Calculated properties

Ni-Ga-Al compound Ni<sub>8</sub>GaAl (R-3m, rhombohedral) by r2SCAN → density 8.60 g/cm^3, formation energy ΔE<sub>cp</sub> relative to the most competing phases 13 meV atom⁻¹, cohesive energy 4.63 eV per atom, density of states at the Fermi energy 0.73 per eV per atom
Ge<sub>4</sub>TeSe<sub>3</sub>(100) slab (Pmn2<sub>1</sub>, orthorhombic) by band alignment in G0W0 (on r2SCAN's bands) (remark: the crystal distorts in a learned potential) → quasiparticle ionisation energy (IE) from G_0W_0 5.04 eV, E<sub>vac</sub> − E<sub>CBM</sub> (G_0W_0) 4.21 eV, G0W0 driving force for photocatalytic hydrogen evolution at pH 7 -0.18 eV, depth of the G₀W₀ valence band maximum below the water oxidation level at pH 7 -0.21 eV, G₀W₀ minimum band-edge margin for overall water splitting at neutral pH on the lowest-energy surface -0.21 eV
antifluorite K<sub>2</sub>Se, As<sub>Se</sub> center by the study of a defect (r2SCAN, against HSE06's band edges) → ΔH<sub>f</sub> of the defect at E<sub>F</sub> = E<sub>VBM</sub> + E<sub>g</sub>/2 in its most favorable growth limit 0.74 eV
In<sub>2</sub>GaN<sub>3</sub> (indium gallium nitride) (Cmc2<sub>1</sub>, orthorhombic) by DD-RSH-CAM with spin-orbit coupling → calculated E<sub>gap</sub> 1.41 eV